Calculated properties

When Tl3At2Br in Immm is calculated with r2SCAN+rVV10, the electrons per atom (filled shells, Tl 6s) is 2.0, the band centre from the valence band top (filled shells, Tl 6s) is -4.43 eV, the electrons per atom (filled shells, Tl 6p) is 0.9, the electrons per atom (filled shells, At 6p) is 5.1, the band centre from the valence band top (filled shells, At 6p) is -1.59 eV and the electrons per atom (filled shells, Br 4p) is 5.4. When La3Ru2Zn in P4/mmm is calculated with DFT (r2SCAN), the electrons per atom (filled shells, La 5d) is 2.3, the band centre from the Fermi level (filled shells, La 5d) is -2.04 eV, the electrons per atom (filled shells, La 4f) is 0.2, the band centre from the Fermi level (filled shells, La 4f) is -1.43 eV, the electrons per atom (filled shells, Ru 4d) is 7.4 and the band centre from the Fermi level (filled shells, Ru 4d) is -1.68 eV. When Ba3Pd3In8 in Immm is calculated with DFT (r2SCAN), the electrons per atom (filled shells, In 5p) is 2.3 and the band centre from the Fermi level (filled shells, In 5p) is -2.48 eV. We ran DFT (r2SCAN) on orthorhombic BaPtZn₄ in Pmma and found that its electrons per atom (filled shells, Ba 5p) is 6.0, its band centre from the Fermi level (filled shells, Ba 5p) is -13.84 eV, its electrons per atom (filled shells, Pt 5d) is 9.4, its band centre from the Fermi level (filled shells, Pt 5d) is -3.52 eV, its electrons per atom (filled shells, Zn 3d) is 10 and its band centre from the Fermi level (filled shells, Zn 3d) is -7.40 eV.